HSE06 on r²SCAN+rVV10 geometries run on Sc-substituted CaTiO3 perovskite (2 Sc replacing Ti, 1 O vacancy, 8-f.u. cell), relaxed to zero stress, lowest-energy configuration sampled, SG P1 (remark: not checked against measurements) finished: calculated band gap Eg = 4.57 eV